Calculated properties

crystal & symmetry & system & theory & remark & result \\
\hline
As1 Sb1 Si2 Te5 & #156 & P3m1 order with 10% unlike pairs & MACE-MPA-0 (machine-learned potential) & doubtful: it includes the strain energy of another functional's geometry & E − E(P3m1 order, 20% unlike pairs) 4.341 meV/atom \\
ordered Cd$_{0.5}$Hg$_{0.25}$Zn$_{0.25}$Te & #156 & P3m1 order with 10% unlike pairs & LAK & doubtful: it includes the strain energy of another functional's geometry & E − E(P3m1 order, 20% unlike pairs) -0.424 meV/atom \\
ordered In$_{0.5}$Ga$_{0.25}$Al$_{0.25}$N & #156 & P3m1 order with 30% unlike pairs & PET-OMAD-S (machine-learned potential) & - & E − E(P3m1 order, 20% unlike pairs) 4.347 meV/atom \\
ordered WSe$_{0.5}$Te$_{1.5}$ & #164 & P-3m1 order with 20% unlike pairs & PBE+D3(BJ) & - & E − E(P3m1 order, 20% unlike pairs) 1.205 meV/atom; Voigt–Reuss–Hill shear modulus 42.69 GPa; Young's modulus (Voigt–Reuss–Hill average) 100.2 GPa; frequency of the highest optical mode at Γ in the computed cell 274.9 cm^-1; Poisson's ratio ν$_{H}$ in the Hill approximation 0.174 \\
MgHgZn2S4 & P3m1 & P3m1 order with 40% unlike pairs & r2SCAN & - & E − E(P3m1 order, 20% unlike pairs) 1.093 meV/atom \\
ordered Cd$_{0.5}$Hg$_{0.25}$Zn$_{0.25}$S & #156 & P3m1 order with 10% unlike pairs & Stillinger-Weber (force field) & - & E − E(P3m1 order, 20% unlike pairs) 0.567 meV/atom \\
SnSSe & P3m1 & P3m1 order with 40% unlike pairs & LDA & doubtful: it includes the strain energy of another functional's geometry & E − E(P3m1 order, 20% unlike pairs) 2.564 meV/atom \\
C4 Mo2 Si1 Ti1 & #156 & P3m1 order with 30% unlike pairs & MS2 & doubtful: it includes the strain energy of another functional's geometry & E − E(P3m1 order, 20% unlike pairs) 23.59 meV/atom \\
In4PAs2Sb & P3m1 & P3m1 order with 40% unlike pairs & PBEsol & - & E − E(P3m1 order, 20% unlike pairs) -0.424 meV/atom \\
ordered In$_{0.5}$Ga$_{0.25}$Al$_{0.25}$P & #156 & P3m1 order with 40% unlike pairs & LDA & doubtful: it includes the strain energy of another functional's geometry & E − E(P3m1 order, 20% unlike pairs) -1.206 meV/atom \\
SnGe5Si2 & P3m1 & P3m1 order with 10% unlike pairs & r2SCAN & - & E − E(P3m1 order, 20% unlike pairs) 0.107 meV/atom \\
ordered W$_{0.5}$Mo$_{0.5}$SiC$_{2}$ & #156 & P3m1 order with 30% unlike pairs & WC & doubtful: it includes the strain energy of another functional's geometry & E − E(P3m1 order, 20% unlike pairs) 60.23 meV/atom \\